DFT results

According to r2SCAN, In$_{2}$La$_{2}$O$_{8}$RbTl$_{3}$ (C2/m) (remark: doubtful: the cell and its end members may not have kept one structure) has a mixing energy relative to Rb$_{2}$LaInO$_{4}$ and Tl$_{2}$LaInO$_{4}$ in the P2/m structure of 0.113 meV atom⁻¹.